Y3Sc4AlN8 (P2), neutral Vac_N (next to 1 Al, 4 Sc and 1 Y), 32-atom cell, from the pure elements / PET-OMat-S+D3(BJ) (machine-learned potential) / formation energy: 3.62 eV
Cu6NbO8 (Fm-3m), neutral Vac_O, 30-atom cell, from the pure elements / HSE06 hybrid DFT (remark: doubtful: it includes the strain energy of another functional's geometry) / formation energy: -0.15 eV
V5Ga3 (Fmmm), neutral Va_Ga (10-fold site), 32-atom cell, V-rich / PET-MAD-S 1.6 (machine-learned potential) / formation energy: 3.03 eV
CsGdTe4 (P4/nbm), neutral Vac_Gd, 24-atom cell, from the pure elements / DFT (PBEsol) (remark: doubtful) / formation energy: 5.19 eV